First-principles data

the 180° domain wall on (110) in tetragonal BaTiO3, at -3% biaxial strain across the polar axis by r2SCAN+rVV10 (remark: this method missed its lab check) => 2ξ (tanh wall profile) 3.0 Å
R3c LiTaO3 with a 180° domain wall on (10-10), 180° X wall, εxx = εyy = -1%, z ∥ polar axis by r2SCAN+rVV10 => 2ξ (tanh wall profile) 2.0 Å
R3c LiNbO3 with a 180° domain wall on (11-20), Y-wall, c-plane biaxial strain +2% by r2SCAN+rVV10 => 2ξ (tanh wall profile) 2.6 Å
180° polarization domain wall with (110) as its wall plane in ferroelectric tetragonal PbTiO3, equibiaxial strain of +1% transverse to the polar axis by PBEsol (remark: the same calculation in r2SCAN+rVV10 missed its lab check) => 2ξ (tanh wall profile) 2.8 Å
the 180° domain wall on (110) in tetragonal KNbO3, at -3% biaxial strain across the polar axis by PBEsol (remark: the same calculation in r2SCAN+rVV10 missed its lab check) => 2ξ (tanh wall profile) 2.8 Å